DFT results

C6H6ClCuNO3 (space group #2) by r2SCAN+rVV10 → E_above_hull 192 meV atom⁻¹, cohesive energy 4.84 eV/atom, mass density 2.20 g/cm3
MgFeInO4 (space group #74) by r2SCAN+U → E_above_hull 54 meV atom⁻¹, mass density 5.32 g/cm3